{"formula": "InAl3P4", "sg": "P-43m", "case": "Pb on Al's site, an ordered alloy", "xc": "DFT-HSE06", "distance from the Pb atom to its nearest neighbour, P (charge +1) [Å]": 2.56, "displacement of the Pb atom from the lattice site (charge +1) [Å]": 0.00, "distance from the Pb atom to its nearest neighbour, P (charge 0) [Å]": 2.67, "displacement of the Pb atom from the lattice site (charge 0) [Å]": 0.00, "distance from the Pb atom to its nearest neighbour, P (charge -1) [Å]": 2.74, "displacement of the Pb atom from the lattice site (charge -1) [Å]": 0.16}